Calculated properties

- gaseous LaCp2, name: bis(cyclopentadienyl)lanthanum: ωB97X-D3(BJ) Hirshfeld charge on the La atom 0.47 e, Hirshfeld charge on each cyclopentadienyl ligand -0.24 e, Hirshfeld spin population on the La atom 0.80, Hirshfeld spin population on each cyclopentadienyl ligand 0.10
- the gas-phase dissociative ionization e⁻ + RhCp(thf) → Rh(thf) + Cp⁺ + 2 e⁻, thf: tetrahydrofuran: PBE0-D3(BJ)//ωB97X-D3(BJ) (remark: not checked against measurements; a ground state's spin is unsure) thermochemical threshold energy at 0 K 11.72 eV
- amorphous InGaZnO4 of low density (5.53 g/cm³), O atom (bonded to 2 In and 1 Ga at 1.89 to 2.11 Å), defect-free, quenched sample 2: LAK on r2SCAN geometries (remark: such values missed their lab check; a learned potential made the glass) quadrupole coupling C_Q of ¹⁷O 4.39 MHz
- TiN(111), with a full layer of O in the places of the next N, and H on one O in three, carrying the product of O-H* + MoCl5 → O-MoCl4* + HCl, reaction MoCl4* + H2 → MoHCl3* + HCl, 0.93 nm² cell, gas at 10 Pa: transition-state theory on optB88-vdW//r2SCAN+rVV10 (remark: not checked against measurements; a higher saddle may lie on the way; an unconfirmed saddle; from a constrained structure, not a true saddle; the precursor's own reaction is doubtful) log10 of the net rate per site in s⁻¹, ignoring competing reactions (150 °C) -9.1, log10 of the net rate per site in s⁻¹, ignoring competing reactions (250 °C) -6.7, log10 of the net rate per site in s⁻¹, ignoring competing reactions (350 °C) -5.2, log10 of the net rate per site in s⁻¹, ignoring competing reactions (450 °C) -4.0
- gas-phase bond fission of TeF5 yielding TeF4 + F: ωB97M-V//ωB97X-D3(BJ) (remark: not checked against measurements) bond dissociation energy at 0 K 1.67 eV
- cubic Pd in Fm-3m, shear displacement of 1/6[11-2] across the (111) slip plane, on the plane adjacent to an intrinsic stacking fault (twinning path): DFT (r2SCAN) slip vector length 1.596 Å
- product complex of the gas-phase protolysis MoF6 + (CH3)2NNH2 → Mo(CH3N(CH3)NH)F5 + HF, calculated as a singlet: PBE0-D3(BJ)//ωB97X-D3(BJ) (remark: not checked against measurements) enthalpy at 298 K relative to the separated reactants -95.0 kJ/mol
- In-Ga-Zn oxide (amorphous, 5:1:3 metal atomic ratio), Zn atom (bonded to 4 O; 2.60 Å from the defect) at interstitial H (charge -1; as a hydroxyl; nearest metals Zn at 2.6 Å, In at 2.8 Å, In at 2.9 Å, In at 3.1 Å and In at 3.1 Å): DFT (r2SCAN) (remark: not checked against measurements; a learned potential made the glass; metals trap two of the electrons, and in HSE06 such forms are almost never as stable as charge +1; includes a lasting rearrangement of the glass; without the cell's charged background, about 0.2 eV higher per unit of positive charge; with the core hole its sign may differ) initial-state Zn 1s binding-energy shift (relative to its element's mean in the defect-free film) 0.06 eV, initial-state Zn 1s binding-energy shift (relative to the same atom without the defect) 0.12 eV
- In-Ga-Zn oxide (amorphous, 3:1:2 metal atomic ratio), O atom (of a hydroxyl; neighbours In at 2.15 Å (which has 6 O), In at 2.17 Å (6 O), Zn at 2.25 Å (5 O); H at 0.970 Å; 0.97 Å from the defect) at interstitial H (charge -1; as a hydroxyl; nearest metals In at 2.6 Å, In at 2.6 Å, Ga at 2.7 Å, Zn at 2.8 Å and In at 3.1 Å): HSE06 ΔSCF on r2SCAN geometries (remark: a learned potential made the glass; it may ionize in a larger cell; metals trap two of the electrons, and in HSE06 such forms are almost never as stable as charge +1; without the cell's charged background, about 0.2 eV higher per unit of positive charge) core-level O 1s binding-energy shift (relative to its element's mean in the defect-free film) 1.52 eV
- Gd-doped polar orthorhombic Hf0.5Zr0.5O2 (Pca2₁) with Gd on 6.25% of cation sites and charge-compensating vacancies on 1.56% of O sites, uniform switching with polar-spacer interchange, (111) film, ε_biax = -3%, one quasirandom Hf15Zr15Gd2O63 cell: DFT (LDA) (remark: not checked against measurements) switching barrier 34.4 meV per formula unit, energy of the reversed state relative to the start, with the dopants left in place 22.9 meV per formula unit, spontaneous polarization (half the charge switched along c) 55.5 μC/cm²
- the gas-phase dissociation BH(AsH3)⁺ (rearranged) → B(AsH3)⁺ + H: ωB97M-V//ωB97X-D3(BJ) (remark: not checked against measurements) dissociation energy at 0 K 4.07 eV
- Nb(CH3)3Cl2 adsorbed on Si-terminated NbSi2(10-12): rev-vdW-DF2 shortest bond from adsorbate Nb to surface Si 2.53 Å, shortest bond from adsorbate Nb to surface Nb 3.23 Å, shortest bond from adsorbate C to surface Si 1.96 Å, shortest bond from adsorbate C to surface Nb 2.58 Å, shortest bond from adsorbate H to surface Nb 2.09 Å, shortest bond from adsorbate Cl to surface Nb 2.55 Å
- dimerized Si(100) slab (2×1 reconstruction, one terminal H per dimer atom), band of the symmetric C-H stretch of CH2 bonded to C and Si (mixed with the symmetric C-H stretch of CH2 bonded to two C; one mode per cell) at the reacting site after the step Si-H* + Si(nPr)Cl3 → Si-Si(nPr)Cl2* + HCl, cell area 1.2 nm²: rev-vdW-DF2 (remark: not checked against measurements; the product may have lower forms) infrared intensity (per cell, field normal to the surface) 4.5 km/mol
- AlCl3 adsorbed on GaN(10-10) with one NH2 on each top Ga and one H on each top N, coverage 1.01 × 10¹⁴ cm⁻², molecular state: r2SCAN+rVV10 shortest bond from adsorbate Al to surface N 1.95 Å, shortest hydrogen bond (N-H···Cl, from the surface's H to the acceptor) 2.37 Å, largest change in Al-Cl bond length on adsorption 0.317 Å
- t-phase Hf0.5Zr0.5O2 (P42/nmc) with 6.25% Mg (cation-site basis) and 3.12% compensating O vacancies (O-site basis), ε_xx = ε_yy = -2% referred to the polar phase's (001) plane, this phase's own lowest-energy orientation, one SQS realization, Hf15Zr15Mg2O62: DFT (LDA) (remark: not checked against measurements) theoretical band gap (counting any defect levels) 4.01 eV
- interstitial O at the asymmetric 52.2° grain boundary (3 -4 0)/(2 -11 10) (Σ75) in CsCl-type RuAl, site ranked 2 of 127 from the most stable by a learned potential, 0.75 solute atoms per nm²: LAK + Landauer transport (remark: the same calculation in r2SCAN missed its lab check on pure metals' clean boundaries; it moved off that site as it relaxed) specific resistance added to the clean boundary's 0.089 fΩ m², specific resistance 1.50 fΩ m², mean electron reflection probability (incident from the (3 -4 0) grain) 67.0 %, mean electron reflection probability (incident from the (2 -11 10) grain) 67.2 %, Landauer conductance per area 0.4465 ×10¹⁵ S/m²
- a 2-atom Cu cluster on bare hexagonal La2O3(0001), unreacted with the surface: DFT (PBEsol) (remark: the same calculation in r2SCAN+rVV10 missed its lab check) energy of the heaped or upright form less the flat-lying form 0.29 eV
- 3C polytype of SiC (F-43m) with phosphorus substituting for 6.25% of the carbon at a dopant density of 3.0×10²¹ cm⁻³, periodic dopants in the neutral charge state, lattice vectors of the r2SCAN-relaxed undoped host: DFT (r2SCAN) (remark: the same calculation in HSE06 missed its lab check) change from spin-orbit coupling in the optical effective mass (undoped host with as many electrons in rigid bands) 0.0 %
- interstitial O in amorphous In-Ga-O with an In/Ga atomic ratio of 1/1, site relaxing to a peroxide at q = 0, first O: d(O–Ga) = 1.90 Å, d(O–In) = 2.18, 2.53 Å, second O: d(O–In) = 2.13, 2.43 Å, E_F = E_CBM, μ_O = ½E(O2): DFT (r2SCAN) (remark: a learned potential made the glass; not checked against measurements, and a related check on crystals missed; one site in one model) formation energy (charge 0) 1.00 eV, formation energy (charge -2) -0.68 eV
- a-GaZnO (Ga:Zn = 5:1), Ga atom (bonded to 5 O at 1.88 to 1.97 Å), quenched sample no. 1, free of defects: r2SCAN with semicore states (remark: such values missed their lab check; a learned potential made the glass) quadrupole coupling C_Q of ⁷¹Ga 12.8 MHz
- bilayer model 2 of a-SiO2 on top of a-InGaZnO4, Si atom (bonded to 4 O at 1.60 to 1.65 Å; 0.5 Å into the amorphous SiO2 from the interface) in a stack: HSE06 ΔSCF (remark: atoms' shifts narrowly missed their lab check; one small model of the interface; the frozen core made Si's shifts 12% too large in test molecules) core-level Si 2p binding-energy shift (relative to the mean line inside the amorphous SiO2) -0.63 eV
- RuSi in Pm-3m, Si on Ru's site paired with one Ru vacancy: RPBE + transition-state theory with r2SCAN vibrations (remark: the same calculation in r2SCAN missed its lab check on diffusion in compounds; may depend on the cell's size) log10 of the defect's own diffusion coefficient in cm²/s at 300 °C -22.2
- rhombohedral Lu3Pd4 in R-3, r2SCAN-relaxed structure: r2SCAN + SOC ballistic conductance per area (across the (0001) plane) 0.328 ×10¹⁵ S/m², ballistic conductance per area (across the (10-10) plane) 0.331 ×10¹⁵ S/m², ballistic conductance per area (across the (11-20) plane) 0.336 ×10¹⁵ S/m², ballistic conductance per area (across the (10-11) plane) 0.331 ×10¹⁵ S/m²
- amorphous Al2O3 with 7.2 OH per nm², reaction [C2H3O2]* + Ru(tmm)(CO)3 → [C2H3O2]Ru(tmm)(CO)2* + CO (Ru(tmm)(CO)3 = tricarbonyl(trimethylenemethane)ruthenium) at a full inhibitor layer of acetic acid (bound by AcOH + OH* → C2H3O2* + H2O; 5.4 per nm²), less one molecule per cell,, 1.11 nm² cell, gas at 10 Pa: transition-state theory on rev-vdW-DF2//r2SCAN+rVV10 (remark: not checked against measurements; an unconfirmed saddle; one patch of a glass that a learned potential made; the reference layer relaxed to a lower form; the slab has a lower form; with estimated vibrations) log10 of the net rate per site in s⁻¹, ignoring competing reactions (150 °C) -18.6, log10 of the net rate per site in s⁻¹, ignoring competing reactions (250 °C) -15.3, log10 of the net rate per site in s⁻¹, ignoring competing reactions (350 °C) -13.1